Computed values

At the TASK level, copper aluminium ditelluride in Pm shows an electron band mass of 0.48 m0.
At the optB88-vdW level, ordered Zr0.5Ti0.5S2 in P2/m (+3% biaxial strain parallel to (100)) shows an E_strain of 18.67 meV/atom and an average in-plane stress (tensile positive) of 4.438 GPa.